| Formula | Space group | System | Method | Remark | Formation energy [eV] |
|---|---|---|---|---|---|
| Ba2ScIrO6 | Fm-3m | neutral V_O center, 30-atom supercell, elemental reference states | DFT-PBEsol | - | 3.88 |
| NaLiBa2H6 | P4/mmm | neutral Na_Li center, 40-atom supercell, elemental reference states | DFT-HSE06 | doubtful: it includes the strain energy of another functional's geometry | 0.92 |
| Ga6AlSb7 | P1 | neutral V_Ga center (site 3 of 6), 28-atom supercell, elemental reference states | DFT-r2SCAN | - | 2.52 |
| MgSc2Br6 | C2/m | neutral V_Sc center, 27-atom supercell, elemental reference states | DFT (LDA) | doubtful: it includes the strain energy of another functional's geometry | 1.03 |